Calculated properties

According to r2SCAN+rVV10, Ba2GdInSe5 [Cmc2_1] (at T = 300 K) has a median group velocity of heat-carrying phonons along the direction of highest thermal conductivity of 1.3 km/s and a median τ of heat-carrying phonons along the κ_max direction of 11 ps.
According to DFT (r2SCAN), SbPS [P1] has a powder d_eff of 38.5 pm/V, a maximum second-order NLO coefficient d for co-polarized fundamental and SH waves of 62.6 pm/V and a Miller's delta of 0.062 pm/V.
At the r2SCAN + spin-orbit coupling level, holes in Sr8Cu3In4N5 [Immm] (remark: The undoped crystal's own electrons and holes change the coefficient by 10 μV/K or more up to 10²⁰ per cm³ at 300 K, up to 10²⁰ at 600 K and up to 10²¹ at 900 K, and the second set's often at heavier doping and lower temperature too. Those values, of which some even have their sign reversed, hang on the overlap, and on giving electrons and holes the same relaxation time. r2SCAN can close a real gap) shows a peak thermoelectric power factor per relaxation time at 300 K of 5.6 ×10¹⁰ W/(m K² s), a peak thermoelectric power factor per relaxation time at 600 K of 7.1 ×10¹⁰ W/(m K² s) and a peak thermoelectric power factor per relaxation time at 900 K of 6.8 ×10¹⁰ W/(m K² s).
According to DFT (r2SCAN), Sr2CaO3 [Fddd] (at T = 300 K) has a lattice contribution to the thermal conductivity parallel to a of 6.3 W/mK, a κ_lat (b axis) of 6.7 W/mK and a lattice thermal conductivity along [001] of 5.7 W/mK.
At the r2SCAN+rVV10 level, scandium(III) selenide [R-3m] (at T = 300 K) shows a median group velocity of heat-carrying phonons along the direction of highest thermal conductivity of 1.9 km/s and a median τ of heat-carrying phonons along the κ_max direction of 12 ps.
At the HSE06 + spin-orbit coupling level, holes in Bi3InTa4O16 [P1] shows a thermopower S with 1e+18 carriers/cm³ at 300 K of 653 μV K⁻¹, a thermopower S with 1e+19 carriers/cm³ at 300 K of 454 μV K⁻¹, a thermopower S with 1e+20 carriers/cm³ at 300 K of 258 μV K⁻¹ and a thermopower S with 1e+21 carriers/cm³ at 300 K of 78 μV K⁻¹.
At the r2SCAN+rVV10 level, LiSO3Cl [C2/m] shows a highest phonon frequency ω_max of 1370 cm^-1, a frequency of the highest longitudinal optical (LO) mode at the Γ point of 1370 cm^-1, a phonon band centre of 451 cm^-1, a Debye temperature from the mean lattice vibrational frequency of 866 K, a widest phononic band gap of 409 cm^-1 and a phonon zero-point energy EZP of 84.0 meV/atom.
According to DFT (r2SCAN), BaZnGe [P6_3/mmc] has a vibrational Helmholtz free energy at 50 K of 20 meV/atom, a vibrational Helmholtz free energy at 100 K of 13 meV/atom, a vibrational Helmholtz free energy at 200 K of -14 meV/atom, a vibrational Helmholtz free energy at 298 K of -53 meV/atom, a vibrational Helmholtz free energy at 600 K of -217 meV/atom and a vibrational Helmholtz free energy at 1000 K of -494 meV/atom.
According to HSE06 + spin-orbit coupling, Y2ScIn3Te6 [C2/m] has a ratio of electrical conductivity to relaxation time at 300 K without doping of 1.4 ×10¹⁸ per Ω m s, a ratio of electrical conductivity to relaxation time at 600 K without doping of 3.7 ×10¹⁸ per Ω m s and a ratio of electrical conductivity to relaxation time at 900 K without doping of 6.4 ×10¹⁸ per Ω m s.
According to DFT (r2SCAN), CaPtSb [Pnma] has a vibrational Helmholtz free energy at 50 K of 23 meV/atom, a vibrational Helmholtz free energy at 100 K of 17 meV/atom, a vibrational Helmholtz free energy at 200 K of -7 meV/atom, a vibrational Helmholtz free energy at 298 K of -43 meV/atom, a vibrational Helmholtz free energy at 600 K of -197 meV/atom and a vibrational Helmholtz free energy at 1000 K of -462 meV/atom.
At the r2SCAN+U level, PbCrO(BO3) [Pnma] (at T = 300 K) shows a phonon frequency below which 50% of the heat is carried for a grain size of 100 nm of 58 cm^-1 and a phonon frequency below which 90% of the heat is carried for a grain size of 100 nm of 306 cm^-1.
At the r2SCAN and r2SCAN+rVV10 level, MgZnSe2 [I-42d] shows an ordinary refractive index of 2.270 and a n (E ∥ c) of 2.286.